First-principles data

- antiferroelectric lead zirconium oxide, Ta_Zr center: r²SCAN (remark: this charge state isn't settled) distance from the Ta atom to its nearest neighbour, O (charge +1) 1.94 Å, displacement of the Ta atom from the lattice site (charge +1) 0.01 Å, distance from the Ta atom to its nearest neighbour, O (charge -4) 1.98 Å, displacement of the Ta atom from the lattice site (charge -4) 0.20 Å
- wurtzite GaN (P63mc), Mg on Ga's site next to interstitial F, charge -1, spin 1/2, about Cs symmetry, nucleus: Ga with 4 N at 1.94 to 1.95 Å, 4.15 Å from the atom with the most spin, mean of 2 alike: HSE06 (remark: the isotropic part lacks core polarization) principal ⁶⁹Ga hyperfine value (smallest in size) 0.12 MHz, principal ⁶⁹Ga hyperfine value (middle in size) -4.49 MHz, principal ⁶⁹Ga hyperfine value (largest in size) -4.92 MHz
- In-Ga-Zn oxide (amorphous, 2:1:3 metal atomic ratio), O atom (bonded to 1 In and 2 Zn; 4.00 Å from the defect) at an O vacancy with one H 3.6 Å away (charge -1; as H on metal; the missing O was bonded to 1 In, 2 Ga and 1 Zn; the metals nearest to the vacant site are Ga at 1.3 Å, In at 1.7 Å, Zn at 2.7 Å, Ga at 3.1 Å and Zn at 3.3 Å): HSE06 on r2SCAN geometries (remark: such values missed their lab check; a learned potential made the glass; metals trap two of the electrons, and in HSE06 such forms are almost never as stable as charge +1) quadrupole coupling C_Q of ¹⁷O 5.27 MHz
- wurtzite ZnO, clean (10-10) surface, ordered monolayer of the thiol C11H22S (R-SH → RS* + H*, R = undec-10-enyl, H* on a surface anion), 2.98 molecules per square nanometre, with 1 in the computational cell: BEEF-vdW on rev-vdW-DF2 geometries (remark: not checked against measurements) reaction energy per molecule (from the uncoated surface and the gas, negative if favourable) -2.28 eV
- reaction Mo((CH3)3CNH2)((CH3)3CN)(NH)* → Mo((CH3)3CN)(NH)* + (CH3)3CNH2* on Mo/N-terminated β-Mo2N(001): harmonic transition-state theory on optB88-vdW//rev-vdW-DF2 (remark: the same calculation in rev-vdW-DF2 missed its lab check on barriers) log10 of the forward rate constant in s⁻¹ (200 °C) 9.9, log10 of the forward rate constant in s⁻¹ (300 °C) 10.7, log10 of the forward rate constant in s⁻¹ (400 °C) 11.3
- amorphous indium zinc oxide with an atomic In:Zn ratio of 2:1, Zn atom (bonded to 4 O; 4.00 Å from the defect) at an O vacancy holding one H (charge +1; as H on metal; the missing O was bonded to 4 In; nearest metals In at 2.1 Å, In at 2.2 Å, In at 2.4 Å, In at 2.8 Å and Zn at 3.7 Å): r²SCAN (remark: not checked against measurements; a learned potential made the glass; the structure isn't a minimum in HSE06; without the cell's charged background, about 0.2 eV higher per unit of positive charge; with the core hole its sign may differ) initial-state Zn 1s binding-energy shift (relative to its element's mean in the defect-free film) -0.09 eV, initial-state Zn 1s binding-energy shift (relative to the same atom without the defect) 0.13 eV
- reaction Ni(tmeda)Cl2* → NiCl2* + tmeda* on Ni/Si-terminated NiSi(010) (axes b < a < c), tmeda: tetramethylethylenediamine: rev-vdW-DF2 (remark: this method missed its lab check; the surface itself rearranges; it probably has a faster way to split; further bonds break past the saddle) activation barrier from the adsorbed reactant 0.95 eV, energy of the transition state relative to the gas-phase reactant -2.02 eV
- dissociation of adsorbed SiH3Cl into adsorbed SiH2Cl and H on the Co-covered, Si-terminated CoSi2(111) surface (5.4 Co nm⁻²), surface cell area 1.12 nm²: harmonic transition-state theory on rev-vdW-DF2 (remark: this method missed its lab check on clean surfaces' barriers; an adsorbed state may be short-lived; it may split as it lands; DFT didn't follow the whole path) log10 of the forward rate constant in s⁻¹ (200 °C) 12.8, log10 of the forward rate constant in s⁻¹ (300 °C) 12.8, log10 of the forward rate constant in s⁻¹ (400 °C) 12.8
- VN (P-6m2), dissolved Rh, rich limits set by the pure elements or spontaneous vacancies, ignoring other compounds: r²SCAN (remark: this method missed its lab check) equilibrium activation energy of diffusion by V vacancies, from its most stable site (V-rich) 6.76 eV, equilibrium activation energy of diffusion by V vacancies, from its most stable site (N-rich) 4.05 eV
- first transition state in the aqueous cleavage of the In-O bond of In(OH)2(H2O)-OSn(OH)3 (a cluster model of an oxide of In, Ga, Zn or Sn, such as IGZO or ITO) by HF with H3O⁺, 3 further explicit waters, etchant at 1 mol/L, its parts already together, a path on which the metal first binds the new group; at this point: In-F forms: ωB97M-V/SMD//B3LYP-D4 In-F Wiberg bond order (forming bond) 0.18
- rutile SnO2 (P42/mnm), Mo on Sn's site, charge 0, spin 1, about C2h symmetry, nucleus: O with 1 Mo at 2.03 Å and 2 Sn at 2.07 to 2.08 Å, 2.03 Å from the atom with the most spin, mean of 2 alike: r2SCAN on HSE06 geometries (remark: in a test radical the isotropic part was over 25% off the all-electron value) isotropic ¹⁷O hyperfine coupling a -1.03 MHz, axial ¹⁷O hyperfine coupling b (A∥ = a + 2b) 0.96 MHz
- alpha-aluminium oxide (R-3c, rhombohedral), Cu_i-La_Al complex, charge 0, spin 1/2, about C1 symmetry, nucleus: Al with 6 O at 1.77 to 2.11 Å, 4.08 Å from the atom with the most spin: HSE06 (remark: this charge is never the stable one; the isotropic part lacks core polarization) isotropic ²⁷Al hyperfine coupling a 32.7 MHz, axial ²⁷Al hyperfine coupling b (A∥ = a + 2b) 1.57 MHz
- In-Ga-Zn oxide (amorphous, 1:1:2 metal atomic ratio), H atom (of a hydroxyl; nearest O at 1.008 and 1.65 Å; its O has Zn at 1.90 Å (which has 4 O), Zn at 2.06 Å (4 O), In at 2.32 Å (6 O)) at interstitial H (charge +1; as a hydroxyl; nearest metals Zn at 2.4 Å, Zn at 2.6 Å, Zn at 2.8 Å, Ga at 2.9 Å and In at 3.0 Å): LAK on r2SCAN geometries (remark: such values missed their lab check, which had only other elements; a learned potential made the glass; includes a lasting rearrangement of the glass) quadrupole coupling C_Q of ²H 0.176 MHz, field-gradient asymmetry η 0.02
- β-ZrF4(100), ligand transfer F* + Al(C2H5)3 → C2H5* + AlF(C2H5)2, which hands C2H5 to a top Zr atom (originally bonded to 6 F), 1.54 nm² cell: ωB97M-V//r2SCAN+rVV10 (remark: r2SCAN+rVV10 missed its lab check on barriers; a higher saddle may lie on the way; a lower path may exist) activation barrier (from the adsorbed state) 0.06 eV, transition-state energy (relative to the separated reactants) -0.89 eV, reverse barrier (from the adsorbed products) 0.99 eV
- third transition state in the aqueous cleavage of the Si-Si bond of SiF3-SiH2CH3 (a cluster model of carbon-doped silicon) by OH⁻, 3 further explicit waters, etchant at 1 mol/L, associative path; at this point: 2 H transfers: B3LYP-D4/C-PCM Si-Si distance (bond to the leaving group) 4.387 Å, magnitude of the imaginary frequency 411 cm-1
- α-cristobalite SiO2(101) with 4.9 single silanols per nm², band of the symmetric Si-C stretch of CH3 bonded to Si (mixed with the symmetric Si-O stretch of O bonded to two Si; one mode per cell) at the reacting site before the step O-SiMe3* + Sn(NMe2)4 → O-Sn(NMe2)3* + SiMe3(NMe2) (earlier: SiMe3(NMe2) binds at O-H and loses NMe2 as HNMe2), 1.6 nm² cell: rev-vdW-DF2 mean length of the stretching bonds 1.871 Å
- breaking of the Sn-O bond in a cluster model of SnO2, Sn(OH)3-OSn(OH)3, on reaction with HF2⁻ in the aqueous phase, no added explicit waters, c(etchant) = 1 mol dm⁻³, path starting with coordination of the new group to the metal: LC-ωPBE-D3(BJ)/SMD//B3LYP-D4 (remark: this method missed its lab check; includes the metal's uptake of water; the metal may hold too few waters; with so few waters the separated reactants lie too high, so the etchant seems too reactive; forms with a further bridge, which can be much lower, were left out) Gibbs energy of the first intermediate relative to the separated reactants (with the bond whole and a new group other than water on the metal, 25 °C) -54.5 kJ/mol, Gibbs energy of the second transition state relative to the separated reactants (Sn-F forms, 25 °C) -18.2 kJ/mol, Gibbs energy of the second intermediate relative to the separated reactants (with the bond whole and a new group other than water on the metal, 25 °C) -85.2 kJ/mol, Gibbs energy of the third transition state relative to the separated reactants (H transfer, 25 °C) -36.0 kJ/mol
- stibnite antimony(III) sulfide (Pnma, orthorhombic), W_Sb center, 4c site, 5 sulfur neighbours, average distance 2.70 Å, chemical potentials fixed at the pure-element values: HSE06 (remark: a hybrid suits this metal reservoir poorly; not checked against measurements) formation energy with Fermi level at valence band top (charge -2) 3.58 eV
- As_2O≡Ga• near Al2O3 on cation-terminated In0.5Ga0.5As(001), 0.5 Å into the In0.5Ga0.5As from interface 2, the lower cation-terminated (001) face of In0.5Ga0.5As against Al2O3, total charge -1, reaction: Ga-H → H in one of that atom's back bonds: HSE06 + transition-state theory with a kT/h prefactor (remark: one path at one site in one model; the bonds that change differ from those named; not checked against measurements) log10 of the zero-point-corrected forward rate per second (at 125 °C) -3.0, log10 of the zero-point-corrected forward rate per second (at 400 °C) 3.7, log10 of the zero-point-corrected reverse rate per second (at 125 °C) 8.2, log10 of the zero-point-corrected reverse rate per second (at 400 °C) 10.3
- monoclinic zirconium oxide (P21/c, monoclinic), Ta_Zr-Ca_Zr complex, charge -2, spin 1/2, about C1 symmetry, nucleus: Ta with 7 O at 1.97 to 2.25 Å, part of the defect and with the most spin: HSE06 (remark: transition-metal guests' couplings missed their lab check; much of the isotropic part may be the PAW potential's error; the PAW potential made test molecules' isotropic parts too large; the orbital term is left out, and may be large; the isotropic part lacks core polarization; in a test radical the isotropic part was over 25% off the all-electron value) principal ¹⁸¹Ta hyperfine value (smallest in size) -330 MHz, principal ¹⁸¹Ta hyperfine value (middle in size) -399 MHz, principal ¹⁸¹Ta hyperfine value (largest in size) -566 MHz
- a free-standing (001) film of 6 cation layers cut from monoclinic (P21/c) ZrO2, 2×1 cell, bare, doped with 1 Ta for Zr and 1 N for O per 54 Å² cell, dopants in the outermost cation layer: r2SCAN on r2SCAN+rVV10 geometries (remark: the same calculation in r2SCAN+rVV10 missed its lab check) segregation energy from the film's middle (negative if favorable) -0.670 eV per Ta
- gaseous MoF5(SMe), name: pentafluoro(methanethiolato)molybdenum: G0W0@ωB97X-D3(BJ)//ωB97X-D3(BJ) (remark: not checked against measurements) binding energy of occupied level 7 (counted from the highest, with levels of like energy grouped) 15.0 eV, binding energy of occupied level 8 (counted from the highest, with levels of like energy grouped) 15.1 eV, binding energy of occupied level 9 (counted from the highest, with levels of like energy grouped) 15.5 eV, binding energy of occupied level 10 (counted from the highest, with levels of like energy grouped) 15.6 eV, binding energy of occupied level 11 (counted from the highest, with levels of like energy grouped) 15.8 eV, binding energy of occupied level 12 (counted from the highest, with levels of like energy grouped) 16.0 eV
- a Si dangling bond (backed by three N) with added NH2 near the interface of Si3N4 on the polar faces of GaN, 1.0 Å into the amorphous Si3N4 from interface 2, the N face, (000-1), of GaN against Si3N4: HSE06 (remark: one site in one model; the site was built around H, so may be tight; a lower structure may be missing; not checked against measurements) passivation reaction energy (negative if exothermic) exchanging atoms with N2 molecules and H2 molecules (Fermi level at mid-gap of GaN) -1.32 eV, passivation reaction energy (negative if exothermic) from NH3, releasing 1/2 H2 (Fermi level at mid-gap of GaN) -0.20 eV
- (10-10)-oriented AlN whose outermost Al atoms each carry one NH2 and whose outermost N atoms each carry one H, C atom (in C5H7O2, which has no bond to the surface; bonded to O and 2 C; one of 2 alike) of reacted acetylacetone (enol) (split into C5H7O2 (with no bond to the surface) and H (on N)), areal coverage of 1.08 per square nanometer: HSE06 ΔSCF on r2SCAN+rVV10 geometries (remark: its lab check passed, but had no case like this; other products may be lower) core-level C 1s binding energy (from the vacuum level of the adsorbate-free surface, calibrated to one measured line) 290.93 eV